Calculated properties

4-atom Bi cluster on the bare NiAl(110) surface, non-reacted adsorption configuration | RPBE (remark: the same calculation in r2SCAN+rVV10 missed its lab check) | flat-lying to heaped or upright conversion energy 2.36 eV
3-atom Re cluster on the Cu(100) surface, non-reacted adsorption configuration | RPBE (remark: the same calculation in r2SCAN+rVV10 missed its lab check) | flat-lying to heaped or upright conversion energy 0.61 eV
adsorbed Pd 3-mer on clean rutile-type TiO2(110), non-reacted adsorption configuration | rev-vdW-DF2 (remark: the same calculation in r2SCAN+rVV10 missed its lab check; depends on the slab's thickness) | flat-lying to heaped or upright conversion energy 0.31 eV
supported 4-atom Ag cluster on hydroxylated m-HfO2(-111) bearing 2.3 terminal and 2.3 bridging OH groups per square nanometre, non-reacted adsorption configuration | DFT (PBEsol) (remark: the same calculation in r2SCAN+rVV10 missed its lab check) | flat-lying to heaped or upright conversion energy 0.38 eV
a 6-atom Mg cluster on bare β-Si3N4(0001), unreacted with the surface | rev-vdW-DF2 (remark: the same calculation in r2SCAN+rVV10 missed its lab check; an atom lies within the surface; the surface is metastable, as it has a lower form; the flat form isn't level) | flat-lying to heaped or upright conversion energy 0.86 eV
a 4-atom Mn cluster on monolayer 1T-HfS2, unreacted with the surface | rev-vdW-DF2 (remark: the same calculation in r2SCAN+rVV10 missed its lab check; its magnetic state differs between methods; the flat form isn't level) | flat-lying to heaped or upright conversion energy 0.13 eV
3-atom Mg cluster on the bare GaAs(110) surface, non-reacted adsorption configuration | DFT (PBEsol) (remark: the same calculation in r2SCAN+rVV10 missed its lab check; may include a change of the surface itself; the flat form isn't level) | flat-lying to heaped or upright conversion energy 1.59 eV
Zn_5 on single-layer MoS2, non-reacted adsorption configuration | r2SCAN+rVV10 (remark: this method missed its lab check; a larger cell may hold a lower, longer shape) | flat-lying to heaped or upright conversion energy 0.12 eV
Mg_5 on single-layer MoSe2, non-reacted adsorption configuration | r2SCAN+rVV10 (remark: this method missed its lab check) | flat-lying to heaped or upright conversion energy 0.40 eV
a 3-atom Sn cluster on TiN(111), with a full layer of O in the places of the next N, unreacted with the surface | RPBE (remark: the same calculation in r2SCAN+rVV10 missed its lab check; an idealized termination) | flat-lying to heaped or upright conversion energy 0.64 eV
5-atom Sn cluster on the Rh(111) surface, non-reacted adsorption configuration | r2SCAN+rVV10 (remark: this method missed its lab check; the program warned about an electronic state; the slab's magnetism may be an artefact) | flat-lying to heaped or upright conversion energy 1.91 eV
a 4-atom Re cluster on bare cubic TaN(100), distorted, unreacted with the surface | RPBE (remark: the same calculation in r2SCAN+rVV10 missed its lab check; rests on an intact structure that is metastable against reacting with the surface; a soft, vacancy-free slab, unlike the real crystal) | flat-lying to heaped or upright conversion energy 0.39 eV
a 3-atom Ru cluster on monolayer MoTe2, unreacted with the surface | r2SCAN+rVV10 (remark: this method missed its lab check; rests on an intact structure that is metastable against reacting with the surface; the flat form isn't level) | flat-lying to heaped or upright conversion energy -0.02 eV
6-atom Mg cluster on the bare TiC(100) surface, non-reacted adsorption configuration | r2SCAN+rVV10 (remark: this method missed its lab check; a larger cell may hold a lower, longer shape) | flat-lying to heaped or upright conversion energy 0.74 eV
Zn_2 cluster on a 1T-PtSe2 monolayer, non-reacted adsorption configuration | r2SCAN+rVV10 (remark: this method missed its lab check) | flat-lying to heaped or upright conversion energy 0.32 eV
5-atom Al nanocluster on the (101) face of α-cristobalite SiO2 carrying 2.4 Me3SiO groups/nm² and 2.4 OH groups/nm², non-reacted adsorption configuration | r2SCAN+rVV10 (remark: this method missed its lab check; may include a change of the surface itself; an atom lies within the surface; rests on an intact structure that is metastable against reacting with the surface; the flat form isn't level) | flat-lying to heaped or upright conversion energy -0.44 eV